Zr2CoNi2PdGe3 (Amm2)
functional: r²SCAN
crystallographic density D$_x$: 8.564 g/cc
nearest-neighbor distance averaged over all atoms: 2.494 Å
cell length a: 3.954 Å
cell length b: 10.06 Å
lattice parameter c: 6.660 Å
mean Pd–neighbor distance (10 nearest neighbors): 2.728 Å

Ba$_2$SrCaBi$_2$ (P$\bar{4}$m2, tetragonal)
functional: r²SCAN
crystallographic density D$_x$: 5.502 g/cc
nearest-neighbor distance averaged over all atoms: 3.551 Å
mean Ca–neighbor distance (8 nearest neighbors): 3.552 Å
mean Sr–neighbor distance (8 nearest neighbors): 3.552 Å